First-principles data

crystal & space group & lab value & functional & ΔH$_{f}$ [eV/atom] \\
\hline
BaCO3 & P63/mmc & BaCO3 (witherite, Pnma): formation enthalpy -1218.8 kJ/mol, or -2.5264 eV/atom (298.15 K) & MACE-MPA-0 (machine-learned potential) & -2.35 \\